Calculated properties

Compound; Space group; Method; Energy per atom referenced to the Aea2 structure [meV atom⁻¹]
SO2; I4_1/amd, #141; vdW-DF2; 1009